Calculated properties

formula	space group	system	method	remark	result
Cd6SnS3Se4	Cm	+2% biaxial strain in the (001) plane	PBEsol	-	density of states within about 0.4 eV of the Fermi level 0.086 states/eV per atom; energy relative to the unstrained cell 5.705 meV/atom; mean in-plane stress, positive in tension 2.222 GPa
Pd$_{4}$Al$_{3}$Ga$_{3}$	Pm	Pm order with 61% unlike pairs	r²SCAN	-	density of states within about 0.4 eV of the Fermi level 0.242 states/eV per atom; energy relative to the P2/c order 2.677 meV/atom
ZrCo$_{6}$Si$_{6}$	P6/mmm	+3.38% shear strain between [1-100] and [0001]	PBEsol	-	density of states within about 0.4 eV of the Fermi level 0.644 states/eV per atom; energy relative to the unstrained cell 5.353 meV/atom; shear stress 4.316 GPa
SnAu2H8	P-1	+1.6% uniaxial strain along [100], other dimensions held	LDA	doubtful: the average over energy may be far from the value at the Fermi level itself, and can even change the other way	density of states within about 0.4 eV of the Fermi level 0.052 states/eV per atom